Computed values

Task: estimate the r2SCAN result for vacancy-mediated bismuth diffusion in Zr [#194] (replacing zirconium, with a zirconium-site vacancy as its partner).
Answer: magnetic moment of Bi (in the lowest state) 0 μB, relaxation volume (in the lowest state) -10.4 Å³ and shortest Bi-Zr distance (in the lowest state) 3.14 Å